Simulation summary

diamond cubic Si, C_i–As_Si center, defect charge -1, Cs point symmetry by RPBE at r²SCAN's lattice → mean distance from C to 2 Si neighbours (for the defect's C, 64-site cell, one k-point) 1.816 Å
reaction Al(CH3)(Cp)* → Al(Cp)* + CH3* on Al/Ni-terminated NiAl(110) by harmonic transition-state theory on optB88-vdW//rev-vdW-DF2 (remark: the same calculation in rev-vdW-DF2 missed its lab check on barriers) → log10 of the forward rate constant in s⁻¹ (200 °C) 8.1, log10 of the forward rate constant in s⁻¹ (300 °C) 8.8, log10 of the forward rate constant in s⁻¹ (400 °C) 9.2, log10 of the backward rate constant in s⁻¹ (300 °C, per site at unit coverages) 10.3
a-Si:H with 10 at.% H (H12Si108 model), reaction Si-H + H2 → Si-H + H2 of one molecule with one Si-H bond, at one 1.5 Å bond picked for a low product, with the attacked Si bonded to 1 H and 3 Si, and the leaving H to 1 Si by r²SCAN+rVV10 (remark: barely checked against measurements; a learned potential made the glass; other bonds change too; some cells of the glass have a lower form; probably about 0.2 eV too low, to judge by coupled cluster on molecules; counted from a lower form of the glass) → transition-state energy (relative to the free gas and the empty glass) 2.44 eV
asymmetric 104° (2 -3 5)/(-1 0 -1) GB in MnP-type NiSi with interstitial O, MLFF-screened site, rank 80 out of 156 counting from the most stable, areal solute concentration 0.79 atoms/nm² by r²SCAN (remark: may depend on the cell's size) → shortest O-Si distance 1.66 Å, Bader charge of the O solute -1.64 e, Voronoi volume of the O solute 10.3 Å³